Simulation summary

* OSe2Zn3 [Cmc21]: HSE06 (remark: doubtful: it includes the strain energy of another functional's geometry) mixing energy relative to ZnO and ZnSe in the P63mc structure 69.06 meV atom⁻¹